ωB97M-V//ωB97X-D3(BJ) run on gaseous MoCl(NMe2)⁻, anion of: chloro(dimethylamido)molybdenum (remark: a ground state's spin is unsure) finished: 2S+1 (ground state) = 6
PBEsol run on (Be, F) co-doped anatase TiO₂ (1 Be_Ti + 2 F_O in 16 f.u.), energetically preferred among sampled configurations, mechanically free (remark: the same calculation in r2SCAN+rVV10 missed its lab check; the rutile cell is partly reconstructed; the rutile cell can't hold a distortion that may lower it; these methods wrongly put other TiO2 phases below rutile) finished: relative phase energy E − E(rutile) = -28.7 meV per formula unit
r²SCAN run on InGaZnO₄ (amorphous, low density, 5.24 g/cm³), O atom (bonded to 2 In and 1 Ga; 3.77 Å from the defect) at an O vacancy (charge +2; the missing O was bonded to 1 Ga and 2 Zn; nearest metals Zn at 1.9 Å, Zn at 2.0 Å, Ga at 2.2 Å, Zn at 3.3 Å and Ga at 3.5 Å) (remark: such values missed their lab check; a learned potential made the glass; the sign means little, as η is near 1) finished: C_Q(¹⁷O) = -3.63 MHz, quadrupolar asymmetry parameter η_Q = 0.96
rev-vdW-DF2 on r2SCAN+rVV10 geometries run on amorphous SiO2, one CH4 molecule, at one cell's bottleneck, in a ring of 7 Si and 7 O atoms, centred 2.02 Å from the nearest atom of the undisturbed glass, closest contact H to O 1.96 Å (remark: not checked against measurements; a learned potential made the glass) finished: E_a for permeation (highest transition state on the easiest route through the glass vs. the free gas) = 1.51 eV, E_a for diffusion (highest transition state on the easiest route through the glass vs. the most stable site) = 1.73 eV
a collision-limit estimate on ωB97M(2)//PBE0-D3(BJ) run on the gas-phase reaction Rh(hfac)(C2H4)2 → Rh(C2H4)2 + hfac, hfac: hexafluoroacetylacetonato (remark: not checked against measurements) finished: upper bound on log10(k∞/s⁻¹) at 200 °C = -25.2, upper bound on log10(k∞/s⁻¹) at 300 °C = -17.0, upper bound on log10(k∞/s⁻¹) at 400 °C = -11.3
HSE06 run on rutile SnO₂, Pd(Sn) finished: no-phonon line energy for electron trapping by the defect in charge state +1 = 2.65 eV, Franck–Condon relaxation energy on electron trapping by the +1 charge state = 0.77 eV, ⟨ħω⟩ (e⁻ capture, initial q = +1) = 77 meV, lower limit of the Huang-Rhys parameter for electron capture at q = +1 = 9.9, classical electron capture barrier ΔE_b (initial charge +1) = 1.16 eV, peak photon energy emitted if electron capture by the +1 charge state is radiative = 1.89 eV
r2SCAN+rVV10 run on proton bonded to O at the 180° domain wall on (100) in polar orthorhombic (Pca2₁) ZrO₂, with the tetragonal pattern reversed and the polar layers in register, charge +1, defect at (0.25, 0.25, 0.25) of the non-polar parent's cell, 4-fold O site, one defect per 51 Å² of wall, wall moving with oxygen crossing the cation plane (remark: not checked against measurements) finished: domain-wall propagation barrier in the absence of the defect, at equal wall area = 0.077 eV
r²SCAN run on α-Al₂O₃, Ge diffusing interstitially, path: the lowest for long-range travel within one plane, charge 0 (remark: not checked against measurements) finished: lowest eigenvalue of the saddle-point elastic dipole tensor relative to the orientation-averaged ground state (positive for lattice expansion) = -7.4 eV, middle principal value of the elastic dipole difference between the transition state and the orientational average of the ground state, positive for expansion = 9.2 eV, highest principal value of the activation elastic dipole tensor (saddle point minus orientation-averaged ground state, positive for expansion) = 26.1 eV
LAK on r2SCAN geometries run on zinc-blende SiC (3C, F-43m) containing 4.5×10²⁰ Bi atoms/cm³ in place of 0.926% of the Si atoms, periodic dopants in the neutral charge state, lattice vectors of the r2SCAN-relaxed undoped host, spin-orbit effects omitted (remark: the same calculation in HSE06 missed its lab check) finished: calculated change in E_g with doping (host-like valence edge to host-like conduction edge) = -0.011 eV
r²SCAN run on amorphous oxide with a metal composition of In:Ga:Zn = 4:2:3, In atom (bonded to 5 O; 3.50 Å from the defect) at interstitial H (charge -1; as a hydroxyl; nearest metals Zn at 2.3 Å, Ga at 2.5 Å, Zn at 2.6 Å, In at 2.8 Å and Zn at 2.9 Å) (remark: such values missed their lab check, which had only other elements; a learned potential made the glass; it may ionize in a larger cell; metals trap two of the electrons, and in HSE06 such forms are almost never as stable as charge +1; includes a lasting rearrangement of the glass) finished: ¹¹⁵In quadrupolar coupling constant C_Q = -195 MHz, quadrupolar asymmetry parameter η_Q = 0.64
HISS + transition-state theory with r2SCAN prefactors run on H_i in a-In-Ga-Zn-O (In:Ga:Zn = 3:1:1), 168-atom model no. 4 (remark: a learned potential made the glass; the activation energy is too high, to judge by measurements; the highest saddle's energy is only estimated) finished: log10 of the defect diffusion coefficient in cm²/s for charge state +1 at 100 °C = -16.4, log10 of the defect diffusion coefficient in cm²/s for charge state +1 at 200 °C = -13.3, log10 of the defect diffusion coefficient in cm²/s for charge state +1 at 300 °C = -11.2, log10 of the defect diffusion coefficient in cm²/s for charge state +1 at 400 °C = -9.8
r²SCAN run on fluorine incorporated in place of oxygen in an amorphous In-Zn-O network (In-to-Zn ratio of 1 to 2), at an O site originally bonded to Zn at 1.95 Å, In at 2.15 Å, In at 2.23 Å, Zn at 2.46 Å, In at 2.48 Å, Fermi level at the conduction band minimum, against ½F2 and ½O2 (remark: a learned potential made the glass; not checked against measurements; one site in one model) finished: formation energy at charge +1 = -1.49 eV
rev-vdW-DF2 run on the reaction SiBr2* → SiBr* + Br* on Si-terminated C54-TiSi2(111) (remark: this method missed its lab check) finished: forward activation barrier from the adsorbed reactant = 0.50 eV, apparent activation barrier, referenced to the gas-phase reactant = -1.54 eV
HSE06+D3(BJ)//r2SCAN+rVV10 run on Ta_2 cluster supported on a MoS₂ monolayer, unreacted on the surface (remark: the same calculation in r2SCAN+rVV10 missed its lab check; a much lower form may have been missed; rests on an intact structure that is metastable against reacting with the surface; the heaped form may be barely stable, or a saddle) finished: energy of the heaped or upright form less the flat-lying form = 1.43 eV
harmonic transition-state theory on rev-vdW-DF2 run on CHNH₂* dissociation to CHNH* + H* on Si-terminated PtSi(011) (cell axes ordered b < a < c) (remark: this method missed its lab check on barriers) finished: log10 of the forward rate coefficient in s⁻¹ at 200 °C = 5.5, log10 of the forward rate coefficient in s⁻¹ at 300 °C = 6.8, log10 of the forward rate coefficient in s⁻¹ at 400 °C = 7.7, common logarithm of the rate constant of the back reaction in s⁻¹ per site, at 300 °C and unit coverages = 5.0
ωB97X-D3(BJ) run on gaseous SiH3(CF3)⁻, doublet, anion of: (trifluoromethyl)silane (remark: the ion is at best metastable) finished: shortest centre–ligand Si–H bond distance = 1.509 angstrom, longest Si(center)–H(ligand) distance = 1.586 angstrom, distance between Si and C = 2.068 angstrom, C-Si-H bond angle (min.) = 91 deg, largest ∠C–Si–H = 167 deg, minimum H-Si-H angle = 97 deg